| crystal | space group | system | functional | remark | E_surf [J/m²] |
|---|---|---|---|---|---|
| ε-niobium nitride(101̄2) slab | P6₃/mmc | - | DFT (r2SCAN) | - | 1.8 |
| tetragonal silicon disulfide(112) slab | - | - | r²SCAN+rVV10 | - | 0.8 |
| Ge3P4 | Pnma | (210) surface | DFT (r2SCAN) | may be polar | 0.5 |
| Li₂O₉Ti₄(101̄3) slab | P3c1 | - | DFT (r2SCAN) | - | 1.1 |
| AgBiO₆Ti₂(011̄2) slab | R3 | - | DFT (r2SCAN) | may be polar | 1.2 |
| BaZnGe3 | I4mm | (110) surface | DFT (r2SCAN) | - | 0.7 |
| AsSbSiZn(201̄) slab | Cc | - | DFT (r2SCAN) | - | 0.7 |
| Tl2NiMnO6 | P21/c | (11-2) surface | DFT (r2SCAN) | - | 1.1 |
| At₃NaPb(011) slab | Imm2 | - | r²SCAN+rVV10 | - | 0.2 |
| As₂Ba₂BiIn₂Pt(112̄0) slab | P3m1 | - | r²SCAN+rVV10 | - | 0.7 |
| magnesium polonide(211) slab | F4̄3m | - | r²SCAN+rVV10 | - | 0.5 |
| AlCo₂Rh₃S₈(112̄3) slab | R3m | - | r²SCAN+rVV10 | - | 1.1 |
| CrFeO₃(112̄0) slab | R32 | - | r²SCAN+U | may be polar | 1.8 |
| C₄Sc₃(110) slab | P4/mnc | - | DFT (r2SCAN) | - | 1.8 |
| HfSe₄Sr₂(201) slab | Pbam | - | r²SCAN+rVV10 | - | 0.5 |
| Al₂Ga₄P₄S₃(310) slab | Cmc2₁ | - | DFT (r2SCAN) | - | 0.6 |
| HfTi2Nb4Mo | R-3m | (01-15) surface | DFT (PBEsol) | - | 2.4 |
| Li3Zn2Sn4 | P63/mmc | (11-20) surface | DFT (r2SCAN) | perhaps lowered by a distortion | 0.4 |
| HgLiS₄Ta(110) slab | I4̄ | - | r²SCAN+rVV10 | - | 0.8 |
| Sr4Ga10Ge13 | I-43m | (310) surface | DFT (r2SCAN) | - | 0.8 |
| O₆Ru₂Ti(111̄) slab | P2₁/c | - | DFT (r2SCAN) | - | 1.0 |
| YTaPt2Sn2 | I-42d | (102) surface | DFT (r2SCAN) | - | 1.8 |
| InPt₃Sb₂Y₃(001) slab | Imm2 | - | DFT (r2SCAN) | - | 1.1 |
| Cl₅CsI₂(012̄) slab | P1̄ | - | r²SCAN+rVV10 | - | 0.2 |